Computed values

α-Al₂O₃(0001) slab with a fluorinated surface holding 15.3 F per nm², ligand transfer F* + SiCl3(CH3) → Cl* + SiFCl2(CH3), which hands Cl to a top Al atom (originally bonded to 3 O and 3 F), 1.37 nm² cell
functional: transition-state theory on RPBE//r²SCAN+rVV10
remark: r2SCAN+rVV10 missed its lab check on barriers; a higher saddle may lie on the way; a surface atom is also pulled from its site
log10 of the reaction rate per free site (s⁻¹) from the gas at 1 Torr and 150 °C: -30.2
log10 of the reaction rate per free site (s⁻¹) from the gas at 1 Torr and 250 °C: -24.1
log10 of the reaction rate per free site (s⁻¹) from the gas at 1 Torr and 350 °C: -20.0

OH-terminated SiO₂(101) (α-cristobalite, single silanols, 4.9 OH nm⁻²), etch step (*O)2(*S)SiF + H2O(g) → (*O)2SiF(OH) + *SH (H2O breaking the Si-S back bond; S in place of one of the site's O neighbours), 1.63 nm² cell
functional: transition-state theory on HSE06-D3(BJ)//r²SCAN+rVV10
remark: r2SCAN+rVV10 missed its lab check on barriers
log10 of the reaction rate per free site in s⁻¹ from the gas phase at 1 Torr and 25 °C: -16.5
log10 of the reaction rate per free site in s⁻¹ from the gas phase at 1 Torr and 250 °C: -8.6
log10 of the reaction rate per free site in s⁻¹ from the gas phase at 1 Torr and 600 °C: -4.3
log₁₀ of the surface reaction rate constant k (s⁻¹) from the adsorbed state at 25 °C: -14.8
log₁₀ of the surface reaction rate constant k (s⁻¹) from the adsorbed state at 250 °C: -3.2
log₁₀ of the surface reaction rate constant k (s⁻¹) from the adsorbed state at 600 °C: 2.9

clean Si(001)-2×1, reaction SiH2Cl2(g) → SiHCl2* + H* (dissociative adsorption; SiHCl2 goes to the Ge atom and H to the Si atom) at the two atoms of one dimer (bare Si and bare Ge), 2.36 nm² cell
functional: transition-state theory on RPBE//r²SCAN+rVV10
remark: r2SCAN+rVV10 missed its lab check on barriers
log10 of the reaction rate per free site in s⁻¹ from the gas at 1 Torr and 400 °C: -3.1
log10 of the reaction rate per free site in s⁻¹ from the gas at 1 Torr and 600 °C: -2.1
log10 of the reaction rate per free site in s⁻¹ from the gas at 1 Torr and 800 °C: -1.4
log10 of the reaction rate per free site in s⁻¹ from the gas at 1 Torr and 1000 °C: -0.9

hydrogen-passivated silicon (110) surface outside the reaction site, reaction SbH3(g) → SbH2* + H* (dissociative adsorption) at two bonded surface atoms (bare Si and bare Si), 1.25 nm² cell
functional: transition-state theory on r²SCAN+rVV10
remark: this method missed its lab check on barriers
log10 of the reaction rate per free site in s⁻¹ from the gas at 1 Torr and 400 °C: 4.4
log10 of the reaction rate per free site in s⁻¹ from the gas at 1 Torr and 600 °C: 3.8
log10 of the reaction rate per free site in s⁻¹ from the gas at 1 Torr and 800 °C: 3.5
log10 of the reaction rate per free site in s⁻¹ from the gas at 1 Torr and 1000 °C: 3.4
log10 k (s⁻¹) for barrier crossing from the adsorbed state, 400 °C: 11.4
log10 k (s⁻¹) for barrier crossing from the adsorbed state, 600 °C: 11.6

clean GaAs (110) facet, reaction PH3(g) → PH2* + H* (dissociative adsorption; PH2 goes to the Ga atom and H to the As atom) at two top atoms that surface each other across a trough (bare Ga and bare As), 1.35 nm² cell
functional: transition-state theory on HSE06-D3(BJ)//r²SCAN+rVV10
remark: r2SCAN+rVV10 missed its lab check on barriers
log10 of the reaction rate per free site in s⁻¹ from the gas at 1 Torr and 400 °C: 4.2
log10 of the reaction rate per free site in s⁻¹ from the gas at 1 Torr and 550 °C: 3.9
log10 of the reaction rate per free site in s⁻¹ from the gas at 1 Torr and 700 °C: 3.7
log10 k (s⁻¹) for barrier crossing from the adsorbed state, 400 °C: 7.8
log10 k (s⁻¹) for barrier crossing from the adsorbed state, 550 °C: 8.6
log10 k (s⁻¹) for barrier crossing from the adsorbed state, 700 °C: 9.2

Cl-terminated Ge(111), reaction SiH3(g) + Cl* → SiH3Cl(g) (abstraction by a radical) at a surface Ge atom, 1.25 nm² cell
functional: transition-state theory on r²SCAN+rVV10
remark: this method missed its lab check on barriers
log10 of the reaction rate per free site in s⁻¹ from the gas at 1 Torr and 300 °C: 3.9
log10 of the reaction rate per free site in s⁻¹ from the gas at 1 Torr and 400 °C: 4.0
log10 of the reaction rate per free site in s⁻¹ from the gas at 1 Torr and 500 °C: 4.1

otherwise H-terminated 4H-SiC(0001̄) with bilayer steps, reaction SiCl4(g) → SiCl3* + Cl* (dissociative adsorption; SiCl3 goes to the C atom and Cl to the Si atom) at an atom of a step's edge and a top atom bonded to it (bare Si and bare C), 2.62 nm² cell
functional: transition-state theory on HSE06-D3(BJ)//r²SCAN+rVV10
remark: r2SCAN+rVV10 missed its lab check on barriers
log10 of the reaction rate per free site in s⁻¹ from the gas at 1 Torr and 1100 °C: 3.1
log10 of the reaction rate per free site in s⁻¹ from the gas at 1 Torr and 1350 °C: 3.0
log10 of the reaction rate per free site in s⁻¹ from the gas at 1 Torr and 1600 °C: 2.9
log10 k (s⁻¹) for barrier crossing from the adsorbed state, 1100 °C: 11.6
log10 k (s⁻¹) for barrier crossing from the adsorbed state, 1350 °C: 11.6
log10 k (s⁻¹) for barrier crossing from the adsorbed state, 1600 °C: 11.7

OH-covered a-InGaZnO₄ with 6.9 OH nm⁻², reaction O-AlEt2* + H2O → O-AlEt(OH)* + C2H6 (co-reactant's ligand exchange; following O-H* + AlEt3 → O-AlEt2* + C2H6; the grafted Al is bonded to one O and one OH of the surface), 1.16 nm² cell
functional: transition-state theory on rev-vdW-DF2//r²SCAN+rVV10
remark: r2SCAN+rVV10 missed its lab check on barriers; one patch of a glass that a learned potential made; the reference surface relaxed to a lower form
log10 of the reaction rate per free site in s⁻¹ from the gas at 1 Torr and 100 °C: 1.0
log10 of the reaction rate per free site in s⁻¹ from the gas at 1 Torr and 200 °C: 1.1
log10 of the reaction rate per free site in s⁻¹ from the gas at 1 Torr and 300 °C: 1.1
log10 of the reaction rate per free site in s⁻¹ from the gas at 1 Torr and 400 °C: 1.1
log10 k (s⁻¹) for barrier crossing from the adsorbed state, 100 °C: 3.9
log10 k (s⁻¹) for barrier crossing from the adsorbed state, 200 °C: 5.7